Q: What does r²SCAN+rVV10 give for a 3-atom Pd cluster on TiN(111), with a full layer of O in the places of the next N (lowest flat-lying form) (remark: an idealized termination)?
A: The min. d(Pd–Pd), intracluster is 2.60 Å, the minimum distance to surface O atoms is 2.07 Å, the net Bader charge of the cluster is 0.76 e, the Hirshfeld net spin population N↑ − N↓ of the cluster is 0.8 Bohr magnetons and the adhesion energy of the cluster to the support, without cluster relaxation energy (positive = attractive) is 2.44 eV.